SG4 run on TaNbNi (Fddd), (100) slab, 6.3 Å film finished: density of states within about 0.2 eV of the Fermi level = 1.230 states/eV per atom
HISS run on FrTlCl3 (Fm-3m), (110) slab, 11.7 Å film (remark: doubtful: it includes the strain energy of another functional's geometry) finished: surface energy = 0.13 J/m²
r²SCAN-L run on MnWB4 (P21/m) (remark: doubtful: it includes the strain energy of another functional's geometry) finished: energy of formation = -0.24 eV per atom
r²SCAN+D3(BJ) run on Hf2Ta2S3Se5 (Pm) finished: density of states within about 0.4 eV of the Fermi level = 0.333 states/eV per atom
r²SCAN+D3(BJ) run on Pd6CuAl2 (Fmmm) finished: energy of formation = -0.63 eV per atom
PBEsol run on Ca3PdAg2 (P4/mmm), neutral missing Ca atom (14-fold site), 24-atom cell, from the pure elements (remark: doubtful) finished: defect formation energy = 1.52 eV
r2SCAN run on Y2Cu2GeSn (P3m1), neutral missing Cu atom (7-fold site), 24-atom cell finished: density of states within about 0.4 eV of the Fermi level = 0.234 states/eV per atom
LDA run on Mg2Cd3S4Se (R3m), Mn dopant on a Cd site (site 3 of 3), 8.33% Mn finished: net spin moment of the cell = 5 μB, largest spin moment on one atom = 4.204 μB